Compound; Case; Method; Remark; Result
reaction Mo(CH2CHCH2)Cp(CO)2* → Mo(cyclo[CCHCHCHCH])(CH2CHCH2)(CO)2* + H* on Mo(110) precovered with 1.7 CH2CHCH2 per nm²; 1.75 nm² cell; rev-vdW-DF2; this method missed its lab check on clean surfaces' barriers; "transition-state energy relative to the gas-phase reactant -3.66 eV; change in apparent activation energy relative to the clean surface, both measured from the gas phase 0.56 eV"
the reaction C2H2* → 2 CH* on Ru(0001) precovered with 3.9 O per nm²; 1.02 nm² cell; optB88-vdW//rev-vdW-DF2; "the same calculation in rev-vdW-DF2 missed its lab check on clean surfaces' barriers; any barrier to entering the layer is left out"; transition-state energy relative to the gas-phase reactant -1.60 eV